First-principles data

We ran r²SCAN ΔSCF on r²SCAN+rVV10 geometries on a surface O atom (bonded to 2 La, and to Ti of the adsorbate; 0.1 Å below the adsorbate-free surface's top heavy atom) beside the adsorbed product of the step O-H* + Ti(NMe2)4 → O-Ti(NMe2)3* + HNMe2 on hydroxylated (0001) slab of hexagonal La₂O₃ (OH coverage: 10.0 nm⁻²) (surface coverage 0.83 nm⁻²) (remark: its lab check passed, but had no case like this; one of several forms of this termination; the surface is metastable, as it has a lower form; the substrate's O line converged slowly; the product may have lower forms; a little less sure, as it converged slowly) and found that its core-level O 1s binding-energy shift (relative to the substrate's own line) is 0.80 eV and its final-state (screening) part of the O 1s shift (relative to the substrate's own line) is 0.11 eV.
When an H atom (of a hydroxyl; nearest O at 0.975 and 2.02 Å; its O has Ga at 2.10 Å (which has 5 O), In at 2.19 Å (6 O), In at 2.28 Å (6 O)) at interstitial H (charge +1; as a hydroxyl; nearest metals In at 2.5 Å, Ga at 2.7 Å, In at 2.7 Å, In at 2.8 Å and Ga at 2.9 Å) in amorphous ternary oxide containing indium and gallium in a mole ratio of 1 to 1 is calculated with r2SCAN (remark: such values missed their lab check, which had only other elements; a learned potential made the glass), the quadrupole coupling C_Q of ²H is 0.263 MHz and the field-gradient asymmetry η is 0.01.
When the W–N bond-breaking step in wet etching of surface-oxidized tungsten nitride by aqueous H₂O₂ (WO₂(OH)-NHWO₂OH cluster, no O–O scission) (extra explicit waters: 3, etchant: 1 M, path: new group binds to the metal first) is calculated with ωB97M-V/SMD//B3LYP-D4 (remark: this method missed its lab check; the change with temperature is unreliable; the metal has fewer neighbors than in many solids, so may react far more easily than its film; the metal may hold too few waters; ωB97M-V's barriers on metals are below measured ones; forms with a further bridge, which can be much lower, were left out), the Gibbs energy barrier at 80 °C (largest rise from the reactants or any minimum reached first, even off the path) is 31.9 kJ/mol and the log10 of the Eyring rate per bond in s⁻¹ (80 °C, 1 mol/L of etchant) is 8.2.
When S interstitial migration in Ti (P6₃/mmc) (along [001], the slowest diffusion direction) is calculated with PBEsol + harmonic transition-state theory on rescaled r²SCAN geometries and vibrations (remark: not checked against measurements), the log10 of the diffusivity in m²/s (100 °C) is -24.5, the log10 of the diffusivity in m²/s (400 °C) is -16.1, the log10 of the diffusivity in m²/s (800 °C) is -12.2, the activation energy of diffusion (Arrhenius slope at 400 °C) is 1.39 eV and the log10 of the diffusion prefactor D0 in m²/s (400 °C) is -5.7.
When the ligand transfer F* + SiCl3(CH3) → Cl* + SiFCl2(CH3), which hands Cl to the added Zr atom (originally bonded to 6 F) on β-ZrF₄(100) decorated with a single ZrF₄ unit (cell area 1.54 nm²) is calculated with ωB97M-V//r²SCAN+rVV10 (remark: not checked against measurements), the adsorption energy before reaction (negative if bound) is -0.54 eV, the reaction energy (from the separated reactants to the separated products) is -0.03 eV, the reaction energy (from the separated reactants to the adsorbed products, before desorption) is -0.79 eV, the desorption energy of the gaseous product is 0.76 eV and the reaction energy (from the separated reactants to the separated products, in the surface's lowest form found) is -0.22 eV.
When BCl₃ on fluorinated MgO(111) (13.1 bridging F/nm²) (associative (non-dissociative) adsorption at 1.09 nm⁻²) is calculated with r²SCAN+rVV10 (remark: not checked against measurements), the adsorption energy (negative if bound) is -0.32 eV.
When the As(O) defect in baddeleyite (ZrO₂) (O site type: 3 × Zr at mean 2.09 Å, spin polarization 0 μB at q = +3 and 1 μB at q = +2, metastable minimum used for q = +3) is calculated with DD-r²SCAN (remark: it has rearranged away from the named sites; one charge is never the lowest (negative U); the host also self-traps holes; such values missed their lab check), the vertical emission energy if radiative (hole capture at charge +2) is 1.53 eV and the vertical photoionization energy (hole release from charge +3) is 4.69 eV.
We ran r²SCAN ΔSCF on the nearest metal to an H on metal at an O vacancy holding one H (charge -1; with two electrons trapped on metals) in amorphous ternary oxide containing indium and gallium in a mole ratio of 1 to 2 (remark: not checked against measurements; a learned potential made the glass; some sites may ionize in a larger cell; some sites aren't minima in HSE06; some sites include a lasting rearrangement of the glass; most sites are probably less stable than at charge +1) and found that its scatter (1σ) of the core-level Ga 2p binding-energy shift (over 21 sites where that is Ga) is 0.24 eV.